| formula | symmetry | functional | average distance between Pb and its 10 nearest neighbours [Å] |
|---|---|---|---|
| Pd4SnPb | Pmn21 | PBEsol | 2.829 |